Simulation summary

| Crystal | Space group | Case | Method | Remark | Highest zone-center phonon frequency [cm⁻¹] |
|---|---|---|---|---|---|
| Hg₂SSe | #115 | ε_biax = +1% in the (001) plane | MACE-MPA-0 (machine-learned potential) | without LO-TO splitting | 198 |
| B2 CaCd | Pm-3m | - | RPBE | without LO-TO splitting | 131 |
| Cs₂CuScCl₆ | #164 | - | PBEsol | without LO-TO splitting | 303 |
| InGaSb₂ | #156 | +1% strain applied along the [112̄0] axis | PET-OMat-S (machine-learned potential) | without LO-TO splitting | 189 |